Calculated properties

| Compound | Symmetry | Functional | Remark | Formation energy [eV per atom] | experiment |
|---|---|---|---|---|---|
| Ca3Al2O6 | I4/mmm | LDA | doubtful: it includes the strain energy of another functional's geometry | -3.4 | Ca3Al2O6 (Pa-3): formation enthalpy -3.355 eV/atom (298 K) |
| CoPtNi2SiGe | Imm2 | PET-OMat-S (machine-learned potential) | - | -0.4 | - |
| LaZn2GeN | Cmcm | AM05 | - | -0.6 | - |
| CoAg3Cu2 | C2/m | MACE-MPA-0 (machine-learned potential) | - | 0.2 | - |
| RbK2Cl3 | Immm | TPSS | doubtful: it includes the strain energy of another functional's geometry | -2.0 | - |
| CdZnSiO4 | P2/m | r2SCAN | - | -2.0 | - |
| Co2PtNi3Al6 | P2/m | PBEsol | - | -0.7 | - |
| Hf2Se3 | P21/m | OFR2 | doubtful: it includes the strain energy of another functional's geometry | -1.4 | - |
| HfAuAl | P-62m | AM05 | doubtful: it includes the strain energy of another functional's geometry | -0.6 | - |
| Zr5MoRh4 | P4/mmm | HSE06 | doubtful: it includes the strain energy of another functional's geometry | -0.8 | - |
| Fe12CoNi3 | Pm-3m | HSE06 | doubtful: it includes the strain energy of another functional's geometry | -0.1 | - |
| Ti3Ni3Ge2Si | P-62m | LDA | doubtful: it includes the strain energy of another functional's geometry | -0.7 | - |
| TaRuRhGe | I-4m2 | r2SCAN | - | -0.5 | - |
| La4Pd2Ag5 | P2/m | r2SCAN+SOC | doubtful: it includes the strain energy of another functional's geometry | -0.4 | - |
| Zr3PAs | Cmcm | PET-OMat-S (machine-learned potential) | - | -1.0 | - |
| SrCaSi4 | I-4m2 | HSE06 | doubtful: it includes the strain energy of another functional's geometry | -0.3 | - |
| U4B3C5 | Pmm2 | HSE06 | doubtful: it includes the strain energy of another functional's geometry | -0.5 | - |
| Ni2CuIn2 | P3m1 | PBEsol | - | -0.1 | - |
| ordered Cd0.8Zn0.2Te | Cm | r2SCAN+SOC | doubtful: it includes the strain energy of another functional's geometry | -0.6 | - |
| ErCo2Si2 | I4/mmm | PBEsol | - | -0.9 | - |
| PtCu5 | C2/m | r2SCAN | - | -0.1 | - |
| Hf3Ta3NbC7 | I4mm | r2SCAN | - | -0.9 | - |
| Zr3ZnIn2 | P4/mmm | r2SCAN | - | -0.4 | - |
| ordered In2Te0.5S0.5 | C2/m | r2SCAN | - | -0.3 | - |
| Na3Ba3SbBi2 | P-62m | MACE-MPA-0 (machine-learned potential) | - | -0.8 | - |
| Ir3Ni | P4/mmm | r2SCAN-L | doubtful: it includes the strain energy of another functional's geometry | 0.0 | - |
| Fe2Rh2Pt5 | Fmmm | r2SCAN-L | doubtful: it includes the strain energy of another functional's geometry | -0.1 | - |
| Nb3CoSb | P21/m | PET-OMat-S (machine-learned potential) | - | -0.1 | - |
| CsRbBi2S4 | C2 | PBEsol | - | -0.7 | - |
| Ni6Zn2Ge | P-62m | vdW-DF2 | doubtful: it includes the strain energy of another functional's geometry | 0.0 | - |
| Ti2RhPtGa2 | P-6m2 | PET-OMat-S (machine-learned potential) | - | -0.8 | - |
| LiAgCuPS4 | Aem2 | HSE06 | - | -0.6 | - |